According to r2SCAN, SnB<sub>2</sub>O<sub>3</sub>F<sub>2</sub> (space group P31m, No. 157) has a ΔE(VB1–VB2) of 1.59 eV.
According to r2SCAN, CaLa2ZrO6 (space group R3) has a ΔE(VB1–VB2) of 0.05 eV.
According to r²SCAN+rVV10, C<sub>12</sub>H<sub>26</sub>Br<sub>2</sub>N<sub>2</sub>O<sub>2</sub> (space group P-1, No. 2) has a ΔE(VB1–VB2) of 0.01 eV.
At the r2SCAN level, FeAsTe (space group P2<sub>1</sub>/c, No. 14) shows a ΔE(VB1–VB2) of 0.00 eV.
According to r2SCAN, Li<sub>4</sub>PtGeO<sub>6</sub> (space group C2, No. 5) has a ΔE(VB1–VB2) of 0.21 eV.
According to r²SCAN+rVV10, C8H4F6N4Zn (space group P64) has a ΔE(VB1–VB2) of 0.00 eV.
According to r²SCAN+rVV10, KSrCdBr<sub>5</sub> (space group C2/c, No. 15) has a ΔE(VB1–VB2) of 0.03 eV.
At the r2SCAN level, Y<sub>6</sub>CrO<sub>12</sub> (space group R-3, No. 148) shows a ΔE(VB1–VB2) of 0.00 eV.
According to r²SCAN+rVV10, C<sub>13</sub>H<sub>24</sub>OS<sub>2</sub> (space group P2<sub>1</sub>, No. 4) has a ΔE(VB1–VB2) of 0.00 eV.
According to r2SCAN, Li2La2O2TeSe (space group P4mm) has a ΔE(VB1–VB2) of 0.00 eV.
At the r2SCAN level, β-NaVO3 (space group Pnma) shows a ΔE(VB1–VB2) of 0.00 eV.
At the r2SCAN level, LaIrH<sub>6</sub> (space group R-3m, No. 166) shows a ΔE(VB1–VB2) of 0.00 eV.
At the r²SCAN+rVV10 level, HfSnTe3 (space group Pnma) shows a ΔE(VB1–VB2) of 0.00 eV.
At the r²SCAN+rVV10 level, BaBe<sub>2</sub>SnCl<sub>8</sub> (space group R-3, No. 148) shows a ΔE(VB1–VB2) of 0.83 eV.
At the r2SCAN level, CdP2 (space group P21/c) shows a ΔE(VB1–VB2) of 0.03 eV.
At the r²SCAN+rVV10 level, C<sub>12</sub>H<sub>10</sub>Cl<sub>2</sub>N<sub>2</sub>S<sub>2</sub> (space group Cc, No. 9) shows a ΔE(VB1–VB2) of 0.00 eV.